Calculated properties

the reaction of RhH(CO)4 with PH3 to form Rh(PH2)(CO)4 and H2 in the gas phase was studied in PBE0-D3(BJ) on a saddle from the learned potential OrbMol-v2 (remark: not checked against measurements; DFT didn't confirm this saddle), where its transition-state electronic energy relative to the separated reactants (singlet path) equals 295.2 kJ/mol.
the gas-phase ligand exchange Ti(N(CH3)2)2Cl2 + AlH3 → TiH(N(CH3)2)2Cl + AlH2Cl was studied in r2SCAN-D4 on a saddle from the learned potential OrbMol-v2 (remark: not checked against measurements; DFT didn't confirm this saddle), where its transition-state electronic energy relative to the separated reactants (singlet path, step 1 of 2) equals -72.0 kJ/mol.